At the r2SCAN+rVV10 level, hafnium on the lutetium site in perovskite lanthanum lutetium oxide (on 1 of 8 sublattice sites) shows a total spin magnetic moment of the cell of 1 μB and a largest on-site spin moment of 0.234 μB.

At the r2SCAN+rVV10 level, tellurium on the bromine site (site 4 of 5) in Y<sub>6</sub>NiBr<sub>10</sub> [P-1] (on 1 of 20 sublattice sites) shows a total spin magnetic moment of the cell of 1 μB and a largest on-site spin moment of 0.103 μB.

At the LDA level, cadmium on the aluminum site in BiAlB<sub>2</sub>O<sub>6</sub> [C2] (on 1 of 4 sublattice sites) shows a total spin magnetic moment of the cell of 1 μB and a largest on-site spin moment of 0.141 μB.

According to PBEsol+SOC, As substituting for O (3-fold site) in M-YTaO4 [C2/c] (1 in 16) has a total spin magnetic moment of the cell of 0.996 μB and a maximum on-site orbital magnetic moment (absolute value) of 0.002 μB.